compound, symmetry, theory, total magnetic moment per atom [μB per atom]
SrCaHg₂, "Fm-3m, No. 225", DFT-PBEsol, 0.00